Calculations on Ta2CrFe [P4/mmm] with PBEsol yield an elastic constant C$_{12}$ of 169.1 GPa, an elastic constant C$_{13}$ of 148.6 GPa, an elastic constant C$_{33}$ of 438.1 GPa, an elastic constant C$_{44}$ of 64.40 GPa, a maximum atom-resolved spin moment of 0.440 μB and a ν$_{VRH}$ of 0.341.
With PBEsol, we obtain for V$_{2}$MoFe [#216] an elastic constant C$_{12}$ of 143.2 GPa, an elastic constant C$_{44}$ of 75.81 GPa, a maximum atom-resolved spin moment of 0.276 μB, a ν$_{VRH}$ of 0.319, a v$_{L}$ (polycrystal) of 6.636 km/s and an isotropic aggregate V$_{S}$ of 3.419 km/s.
With PBEsol, we obtain for VFeCoSn [#216] an elastic constant C$_{12}$ of 177.0 GPa, an elastic constant C$_{44}$ of 82.46 GPa, a maximum atom-resolved spin moment of 1.026 μB, a ν$_{VRH}$ of 0.361, a v$_{L}$ (polycrystal) of 5.624 km/s and an isotropic aggregate V$_{S}$ of 2.620 km/s.
Calculations on FeCd2Ag [P4/mmm] with r2SCAN yield an elastic constant C$_{12}$ of 38.68 GPa, an elastic constant C$_{13}$ of 79.40 GPa, an elastic constant C$_{33}$ of 110.0 GPa, an elastic constant C$_{44}$ of 14.96 GPa, a maximum atom-resolved spin moment of 3.023 μB and a ν$_{VRH}$ of 0.407.
With rVV10, we obtain for ZnFeSe2 [P-4m2] (remark: not the ground state) an elastic constant C$_{12}$ of 11.80 GPa, an elastic constant C$_{13}$ of 16.04 GPa, an elastic constant C$_{33}$ of 28.30 GPa, an elastic constant C$_{44}$ of 12.70 GPa, a maximum atom-resolved spin moment of 3.263 μB and a ν$_{VRH}$ of 0.273.
Calculations on Pt$_{2}$NiIn [#123] with PBEsol yield an elastic constant C$_{12}$ of 178.8 GPa, an elastic constant C$_{13}$ of 174.0 GPa, an elastic constant C$_{33}$ of 276.5 GPa, an elastic constant C$_{44}$ of 95.58 GPa, a maximum atom-resolved spin moment of 0.441 μB and a ν$_{VRH}$ of 0.335.
With PBEsol, we obtain for AuNi$_{3}$ [#221] an elastic constant C$_{12}$ of 177.6 GPa, an elastic constant C$_{44}$ of 112.7 GPa, a maximum atom-resolved spin moment of 0.487 μB, a ν$_{VRH}$ of 0.328, a v$_{L}$ (polycrystal) of 5.011 km/s and an isotropic aggregate V$_{S}$ of 2.537 km/s.
With PBEsol, we obtain for CoPt$_{2}$Sn [#123] (remark: not the ground state) an elastic constant C$_{12}$ of 184.8 GPa, an elastic constant C$_{13}$ of 158.6 GPa, an elastic constant C$_{33}$ of 332.1 GPa, an elastic constant C$_{44}$ of 92.87 GPa, a maximum atom-resolved spin moment of 1.004 μB and a ν$_{VRH}$ of 0.314.
Calculations on FePdNi [#107] with PBEsol yield an elastic constant C$_{12}$ of 101.1 GPa, an elastic constant C$_{13}$ of 171.0 GPa, an elastic constant C$_{33}$ of 275.3 GPa, an elastic constant C$_{44}$ of 119.7 GPa, a maximum atom-resolved spin moment of 2.825 μB and a ν$_{VRH}$ of 0.316.
With PBEsol, we obtain for Y$_{2}$CrN [#166] an elastic constant C$_{12}$ of 39.96 GPa, an elastic constant C$_{13}$ of 26.88 GPa, an elastic constant C$_{33}$ of 57.61 GPa, an elastic constant C$_{44}$ of 39.76 GPa, a maximum atom-resolved spin moment of 3.587 μB and a ν$_{VRH}$ of 0.195.
Calculations on Ti$_{2}$CoGe [#216] with PBEsol yield an elastic constant C$_{12}$ of 129.7 GPa, an elastic constant C$_{44}$ of 60.21 GPa, a maximum atom-resolved spin moment of 1.436 μB, a ν$_{VRH}$ of 0.349, a v$_{L}$ (polycrystal) of 5.789 km/s and an isotropic aggregate V$_{S}$ of 2.789 km/s.
Calculations on CoRh$_{2}$Ni [#119] with PBEsol yield an elastic constant C$_{12}$ of 192.5 GPa, an elastic constant C$_{13}$ of 182.1 GPa, an elastic constant C$_{33}$ of 381.2 GPa, an elastic constant C$_{44}$ of 159.2 GPa, a maximum atom-resolved spin moment of 1.430 μB and a ν$_{VRH}$ of 0.281.
Calculations on FeNiZn$_{2}$ [#123] with PBEsol yield an elastic constant C$_{12}$ of 72.29 GPa, an elastic constant C$_{13}$ of 140.3 GPa, an elastic constant C$_{33}$ of 197.9 GPa, an elastic constant C$_{44}$ of 113.9 GPa, a maximum atom-resolved spin moment of 2.338 μB and a ν$_{VRH}$ of 0.311.
With PBEsol, we obtain for NaMnSe2 [I-4m2] an elastic constant C$_{12}$ of 20.47 GPa, an elastic constant C$_{13}$ of 30.20 GPa, an elastic constant C$_{33}$ of 54.64 GPa, an elastic constant C$_{44}$ of 5.78 GPa, a maximum atom-resolved spin moment of 3.641 μB and a ν$_{VRH}$ of 0.391.
Calculations on LaCo$_{2}$Ag [#123] with PBEsol yield an elastic constant C$_{12}$ of 87.12 GPa, an elastic constant C$_{13}$ of 85.66 GPa, an elastic constant C$_{33}$ of 127.3 GPa, an elastic constant C$_{44}$ of 49.14 GPa, a maximum atom-resolved spin moment of 0.797 μB and a ν$_{VRH}$ of 0.330.
With PBEsol, we obtain for BaRu$_{2}$Sn [#166] an elastic constant C$_{12}$ of 135.7 GPa, an elastic constant C$_{13}$ of 15.99 GPa, an elastic constant C$_{33}$ of 95.50 GPa, an elastic constant C$_{44}$ of 12.38 GPa, a maximum atom-resolved spin moment of 0.369 μB and a ν$_{VRH}$ of 0.348.
With PBEsol, we obtain for MnPtNi$_{2}$ [#123] an elastic constant C$_{12}$ of 181.3 GPa, an elastic constant C$_{13}$ of 166.0 GPa, an elastic constant C$_{33}$ of 303.6 GPa, an elastic constant C$_{44}$ of 142.6 GPa, a maximum atom-resolved spin moment of 3.299 μB and a ν$_{VRH}$ of 0.292.
Calculations on YSm<sub>2</sub>Mg [P4mm, #99] with PBEsol yield an elastic constant C$_{12}$ of 12.83 GPa, an elastic constant C$_{13}$ of 25.58 GPa, an elastic constant C$_{33}$ of 31.16 GPa, an elastic constant C$_{44}$ of 30.97 GPa, a maximum atom-resolved spin moment of 6.061 μB and a ν$_{VRH}$ of 0.271.
With PBEsol, we obtain for NaTiSe$_{2}$ [#119] an elastic constant C$_{12}$ of 20.05 GPa, an elastic constant C$_{13}$ of 23.07 GPa, an elastic constant C$_{33}$ of 66.93 GPa, an elastic constant C$_{44}$ of 2.38 GPa, a maximum atom-resolved spin moment of 0.766 μB and a ν$_{VRH}$ of 0.403.
Calculations on PdNi$_{2}$Tl [#123] with PBEsol yield an elastic constant C$_{12}$ of 142.5 GPa, an elastic constant C$_{13}$ of 146.5 GPa, an elastic constant C$_{33}$ of 183.0 GPa, an elastic constant C$_{44}$ of 81.42 GPa, a maximum atom-resolved spin moment of 0.289 μB and a ν$_{VRH}$ of 0.356.
Calculations on Ru3Ga [Fm-3m] with LDA yield an elastic constant C$_{12}$ of 277.8 GPa, an elastic constant C$_{44}$ of 116.2 GPa, a maximum atom-resolved spin moment of 0.695 μB and a ν$_{VRH}$ of 0.432.
Calculations on MgCoO$_{2}$ [#123] with PBEsol (remark: not the ground state) yield an elastic constant C$_{12}$ of 149.0 GPa, an elastic constant C$_{13}$ of 110.8 GPa, an elastic constant C$_{33}$ of 269.2 GPa, an elastic constant C$_{44}$ of 91.03 GPa, a maximum atom-resolved spin moment of 2.016 μB and a ν$_{VRH}$ of 0.304.
Calculations on NbMnPt$_{2}$ [#139] with PBEsol (remark: not the ground state) yield an elastic constant C$_{12}$ of 193.6 GPa, an elastic constant C$_{13}$ of 175.5 GPa, an elastic constant C$_{33}$ of 408.3 GPa, an elastic constant C$_{44}$ of 145.9 GPa, a maximum atom-resolved spin moment of 2.898 μB and a ν$_{VRH}$ of 0.284.
With PBEsol, we obtain for Cr2GaC [C2/m] (remark: doubtful: it relaxed to a cell whose proportions differ from the given one's by over 8%) an elastic constant C$_{12}$ of 93.06 GPa, an elastic constant C$_{13}$ of 129.2 GPa, an elastic constant C$_{33}$ of 351.8 GPa, an elastic constant C$_{44}$ of 46.17 GPa, a maximum atom-resolved spin moment of 0.651 μB and a ν$_{VRH}$ of 0.321.